Simulation summary

low-cristobalite SiO$_{2}$(101) (single-silanol coverage: 4.9 nm⁻²), loss peak (mostly the O-H stretch of weakly hydrogen-bonded OH bonded to Si; the 2nd highest in wavenumber of 3 such) in the infrared difference spectrum (after less before, reacting groups only, field normal to the surface, 20 cm-1 line width) of the step O-MoOCl3* + NH3 → O-MoOCl2(NH2)* + HCl (earlier: MoOCl4 binds at O-H and loses Cl as HCl), A$_{cell}$ = 1.6 nm² / r2SCAN+rVV10 (remark: such values missed their lab check in r2SCAN+rVV10; the product may have lower forms) / harmonic wavenumber 3751 cm-1